Calculated properties

Q: What does r2SCAN meta-GGA give for a Zn atom occupying a Si lattice site in β-trisilicon tetranitride (charge-neutral, N↑ − N↓ = 2) (remark: the force constants are rough; sensitive to a small gap between the defect's levels)?
A: The on-site force constant of Zn (softest direction) is 10.4 eV/Å², the on-site force constant of Zn (intermediate direction) is 15.6 eV/Å² and the on-site force constant of Zn (stiffest direction) is 20.9 eV/Å².